First-principles data

rhombohedral Ba2Mg3Al [R-3m] was studied in SCAN+rVV10, where its density of states within about 0.4 eV of the Fermi level equals 0.773 states/eV per atom.